Computed values

Formula	System	Theory	Remark	Solute-induced change in the work of separation per solute atom in the Rice-Wang model, solute on the NiAl side after fracture (negative = embrittling) [eV]	Solute effect on work of separation, ΔW_sep per unit area, solute on the NiAl cleavage surface [J/m²]
S substituting for Ni at the coincidence interface of NiAl(110) with bcc Ta(110)	one solute atom per 0.70 nm², matched at 2:3 surface cells, rotated by 0°, Ta strained by 0.1% and 0.1%	r²SCAN	this method missed its lab check; an idealized interface, with no sites tried inside the Ta; the conductor would break within itself first	-1.05	-0.24